Simulation summary

Task: estimate the r²SCAN result for IrZn2 [Pnma].
Answer: ΔE_f -0.26 eV/atom

Task: estimate the r²SCAN result for the yttrium iridium sulfide Y7IrS5 [Cmc21, #36].
Answer: ΔE_f -1.92 eV/atom

Q: What does r²SCAN give for intermetallic SrMgAg4In2 [R-3m, #166]?
A: The ΔE_f is -0.21 eV/atom.

Task: estimate the r2SCAN+U+rVV10 result for TlBaCrCl6 [P-31c].
Answer: ΔE_f -1.80 eV/atom

Q: What does r²SCAN give for EuFK2O10Si4 [P21/m, #11]?
A: The ΔE_f is -3.02 eV/atom.

Q: What does r²SCAN give for intermetallic CaY2Ni4Ga2 [C2/m, #12]?
A: The ΔE_f is -0.50 eV/atom.

Q: What does r²SCAN give for intermetallic MnFe5Pt6 [Cmmm, #65]?
A: The ΔE_f is -0.39 eV/atom.

Q: What does r²SCAN give for ZrAu2Zn6 [C2/m]?
A: The ΔE_f is -0.21 eV/atom.

Task: estimate the r²SCAN result for the tantalum vanadium boride Ta2VB2 [P4/mbm, #127].
Answer: ΔE_f -0.82 eV/atom

Q: What does r²SCAN give for the calcium bismuth technetium oxide CaBi2TcO6 [P21/c, #14]?
A: The ΔE_f is -1.81 eV/atom.

Q: What does r2SCAN+U+rVV10 give for the nickel tantalum fluoride NiTa2F12 [P-1, #2]?
A: The ΔE_f is -3.26 eV/atom.

Task: estimate the r²SCAN result for intermetallic Pd7In5 [C2/m, #12].
Answer: ΔE_f -0.49 eV/atom

Q: What does r²SCAN give for the scandium silver germanide ScAgGe [P-6m2, #187]?
A: The ΔE_f is -0.48 eV/atom.

Q: What does r2SCAN+rVV10 give for the sodium protactinium neptunium selenide NaPaNpSe4 [Imma, #74]?
A: The ΔE_f is -1.64 eV/atom.

Q: What does r²SCAN give for the zinc aluminum sulfide Zn3Al9S16 [R3m, #160]?
A: The ΔE_f is -1.17 eV/atom.

Task: estimate the r²SCAN result for CsNaZn3O4 [Cm].
Answer: ΔE_f -1.54 eV/atom

Task: estimate the r²SCAN result for CN2Zr3 [C2/c, #15].
Answer: ΔE_f -1.68 eV/atom

Q: What does r2SCAN+rVV10 give for the lanthanum nickel telluride La4NiTe3 [Cmmm, #65]?
A: The ΔE_f is -1.38 eV/atom.

Q: What does r²SCAN give for Ca5MgIn6 [Immm]?
A: The ΔE_f is -0.52 eV/atom.

Task: estimate the r²SCAN result for PbZrGeO5 [C2/c].
Answer: ΔE_f -2.41 eV/atom

Task: estimate the r2SCAN+U+rVV10 result for the tin vanadium bromide Sn3VBr8 [R-3m, #166].
Answer: ΔE_f -0.87 eV/atom

Q: What does r²SCAN give for BEuLiS3 [Pnma, #62]?
A: The ΔE_f is -1.44 eV/atom.

Q: What does r²SCAN give for NaLa2PtO6 [P21/c]?
A: The ΔE_f is -2.40 eV/atom.

Task: estimate the r²SCAN result for intermetallic LaY2Ni4In2 [C2/m, #12].
Answer: ΔE_f -0.43 eV/atom

Q: What does r²SCAN give for GeNi3Se5 [P2/m, #10]?
A: The ΔE_f is -0.29 eV/atom.

Task: estimate the r²SCAN result for the hafnium tantalum aluminum carbide Hf2Ta4Al3C3 [C2/c, #15].
Answer: ΔE_f -0.68 eV/atom

Q: What does r²SCAN give for intermetallic MgIn14Bi [Amm2, #38]?
A: The ΔE_f is 0.00 eV/atom.

Q: What does r2SCAN+rVV10 give for the ytterbium aluminum chloride YbAl2Cl8 [I41/acd, #142]?
A: The ΔE_f is -2.07 eV/atom.

Task: estimate the r2SCAN+U result for the strontium manganese ruthenium oxide Sr8Mn3RuO16 [I4/mmm, #139].
Answer: ΔE_f -2.67 eV/atom

Q: What does r²SCAN give for intermetallic WNi6Pd [P4/mmm, #123]?
A: The ΔE_f is 0.00 eV/atom.

Task: estimate the r2SCAN+U+rVV10 result for the potassium manganese tin chloride K2MnSnCl6 [P-1, #2].
Answer: ΔE_f -1.72 eV/atom

Q: What does r²SCAN give for intermetallic Mg3ZnGa4 [C2/m, #12]?
A: The ΔE_f is -0.05 eV/atom.